Computed values

ωB97M-V//ωB97X-D3(BJ) predicts that gaseous ZrF(NMe2) (name: (dimethylamido)fluorozirconium) has a weight of Zr-centered 5s orbitals in the relaxed anion's excess-electron orbital of 67 %, a weight of Zr-centered 4d orbitals in the relaxed anion's excess-electron orbital of 21 %, a proportion of the added electron's orbital lying outside the occupied shells of the free atoms at the optimized anion geometry of 10 % and a root-mean-square radius of the excess electron's orbital at the optimized anion geometry of 2.6 Å.